Task: estimate the PBE0-D4//rev-vdW-DF2 result for gaseous Hf2(C6H18N4Si)2(NMe2)4 in the saturated vapor over solid Hf2(C6H18N4Si)2(NMe2)4 (C6H18N4Si has SMILES CN(C)[Si]([N-2])(N(C)C)N(C)C) (molecular crystal, SG P21/c, 2 f.u./primitive cell) (remark: the same calculation in rev-vdW-DF2 missed its lab check on differences between like compounds; melting and decomposition are ignored; this method overstates metal-organics' vapor pressures, on average over tenfold).
Answer: mole fraction (at the temperature where the vapor pressure is 1 Torr) 1